Computed values

With DFT (r2SCAN), we obtain for CaAuAs in P63/mmc (+2% biaxial strain in the (10-10) plane) an energy difference ΔE with respect to the unstrained lattice of 5.667 meV per atom and a mean in-plane stress σ_∥ (positive = tensile) of 2.055 GPa.
Calculations on β-GaN ((001) biaxial strain, ε = +1%) with GFN1-xTB (tight binding) yield an energy difference ΔE with respect to the unstrained lattice of 1.196 meV per atom and a mean in-plane stress σ_∥ (positive = tensile) of 1.467 GPa.
With Stillinger-Weber (force field), we obtain for Hg2SSe in P3m1 ((0001) biaxial strain, ε = -2.4%) an energy difference ΔE with respect to the unstrained lattice of 9.566 meV per atom and a mean in-plane stress σ_∥ (positive = tensile) of -2.465 GPa.
With rigid-ion Morse (force field), we obtain for ZrO2 in Pca21 ((001) biaxial strain, ε = +2%) an energy difference ΔE with respect to the unstrained lattice of 16.99 meV per atom and a mean in-plane stress σ_∥ (positive = tensile) of 11.57 GPa.
With PET-OMat-S (machine-learned potential), we obtain for YBa2Cu3O7 in Pmmm (strained +0.75% in shear between [010] and [100]) an energy difference ΔE with respect to the unstrained lattice of 0.207 meV per atom and a shear stress τ of 0.634 GPa.
With DFT (PBEsol), we obtain for Cs2CuF6 in Fm-3m (-3% biaxial strain in the (001) plane) (remark: doubtful) an energy difference ΔE with respect to the unstrained lattice of 1.035 meV per atom.
With DFT (PBEsol), we obtain for SnGeO4 in Cmmm (+0.5% biaxial strain in the (001) plane) an energy difference ΔE with respect to the unstrained lattice of 0.431 meV per atom and a mean in-plane stress σ_∥ (positive = tensile) of 1.627 GPa.
With DFT (PBE), we obtain for Fe3Co2Ni in Cmmm ((001) plane strained biaxially by +3%, remaining dimensions unchanged) (remark: doubtful) an energy difference ΔE with respect to the unstrained lattice of 21.05 meV per atom.
Calculations on rutile-type SiO2 (strained +0.75% in shear between [110] and [001]) with PET-OMat-S (machine-learned potential) yield an energy difference ΔE with respect to the unstrained lattice of 0.329 meV per atom and a shear stress τ of 1.728 GPa.
Calculations on VFe2Al in Fm-3m ((110) plane strained biaxially by +2%, remaining dimensions unchanged) with WC yield an energy difference ΔE with respect to the unstrained lattice of 14.87 meV per atom and a mean in-plane stress σ_∥ (positive = tensile) of 9.972 GPa.
Calculations on Al4PAs3 in Amm2 ((001) biaxial strain, ε = -2.4%) with GFN1-xTB (tight binding) yield an energy difference ΔE with respect to the unstrained lattice of 7.095 meV per atom and a mean in-plane stress σ_∥ (positive = tensile) of -2.271 GPa.
With MACE-MPA-0 (machine-learned potential), we obtain for famatinite-type Cu3SbSe4 (strained +1.5% in shear between [110] and [001]) an energy difference ΔE with respect to the unstrained lattice of 0.301 meV per atom and a shear stress τ of 0.272 GPa.
With DFT (r2SCAN), we obtain for Pb3GeSn2 in Imm2 ((010) biaxial strain, ε = +4.5%) (remark: doubtful) an energy difference ΔE with respect to the unstrained lattice of 30.34 meV per atom.
With MEAM (force field), we obtain for Mn6FeNi7 in P4/mmm ((001) biaxial strain, ε = -1.5%) (remark: doubtful: it relaxed to a cell whose proportions differ from the given one's by over 8%) an energy difference ΔE with respect to the unstrained lattice of 1.537 meV per atom and a mean in-plane stress σ_∥ (positive = tensile) of -1.274 GPa.
Calculations on ReMn5Pt2 in P4/mmm ((001) plane strained biaxially by +3%, remaining dimensions unchanged) with SevenNet-l3i5 (machine-learned potential) (remark: doubtful: it relaxed to a cell whose proportions differ from the given one's by over 8%) yield an energy difference ΔE with respect to the unstrained lattice of 18.63 meV per atom and a mean in-plane stress σ_∥ (positive = tensile) of 7.495 GPa.
Calculations on SnSi3Ge4 in Pmm2 (-4.5% biaxial strain in the (001) plane) with DFT (PBEsol) yield an energy difference ΔE with respect to the unstrained lattice of 39.61 meV per atom and a mean in-plane stress σ_∥ (positive = tensile) of -6.373 GPa.
Calculations on TlLuS2 in R-3m (+2% uniaxial strain parallel to [0001]) with DFT (PBEsol) yield an energy difference ΔE with respect to the unstrained lattice of 2.251 meV per atom and a σ_uniaxial (tensile > 0) of 1.613 GPa.
With DFT (PBE), we obtain for GaAlSe3 in C2/m ((001) biaxial strain, ε = -1%) an energy difference ΔE with respect to the unstrained lattice of 2.136 meV per atom and a mean in-plane stress σ_∥ (positive = tensile) of -1.309 GPa.
With DFT (r2SCAN), we obtain for ScGaGeSiO7 in P1 ((001) biaxial strain, ε = -1%) an energy difference ΔE with respect to the unstrained lattice of 1.725 meV per atom and a mean in-plane stress σ_∥ (positive = tensile) of -2.538 GPa.
With GFN1-xTB (tight binding), we obtain for CoPtNi2Si4 in Pm (+2% [001] uniaxial strain, lateral dimensions fixed) (remark: doubtful: it relaxed to a cell whose proportions differ from the given one's by over 8%) an energy difference ΔE with respect to the unstrained lattice of 2.754 meV per atom and a σ_uniaxial (tensile > 0) of 2.963 GPa.
Calculations on HfZr3O8 in P-4m2 (+3.6% [001] uniaxial strain, lateral dimensions fixed) with PET-OMat-S (machine-learned potential) yield an energy difference ΔE with respect to the unstrained lattice of 10.38 meV per atom and a σ_uniaxial (tensile > 0) of 7.466 GPa.
With DFT (PBEsol), we obtain for Cd3SeTe2 in I-4m2 ((001) biaxial strain, ε = -0.8%) an energy difference ΔE with respect to the unstrained lattice of 0.637 meV per atom and a mean in-plane stress σ_∥ (positive = tensile) of -0.338 GPa.
With DFT (PBEsol), we obtain for K2TaNbO6 in Pm ((001) plane strained biaxially by -4.5%, remaining dimensions unchanged) an energy difference ΔE with respect to the unstrained lattice of 85.76 meV per atom and a mean in-plane stress σ_∥ (positive = tensile) of -26.38 GPa.
With DFT (PBE), we obtain for LuAl3O6 in R3 (+1.6% [1-100] uniaxial strain, lateral dimensions fixed) an energy difference ΔE with respect to the unstrained lattice of 2.797 meV per atom and a σ_uniaxial (tensile > 0) of 5.579 GPa.